{"compound": "Σ31 (7-32)[11-2] symmetric tilt grain boundary in fcc Rh", "method": "PBEsol + Landauer transport", "remark": "the same calculation in r2SCAN missed its lab check", "specific resistance [fΩ m²]": 0.338, "average reflection probability R [%]": 44.2, "Landauer conductance per unit area [×10¹⁵ S/m²]": 1.307}
{"compound": "gaseous bis(1-dimethylamino-2-methyl-2-propoxo)germanium (Ge(dmamp)2)", "system": "Ge atom (bonded to 2 O and N), free gas-phase molecule", "method": "HSE06 ΔSCF on r²SCAN+rVV10 geometries", "remark": "a 3p hole stands in for the 3d one", "Ge 3d5/2 core ionization energy (vacuum-level reference, calibrated using one measured peak) [eV]": 34.88, "ΔEB(Ge 3d5/2) relative to Ge bound to 4 H in GeH₄(g) [eV]": -1.97}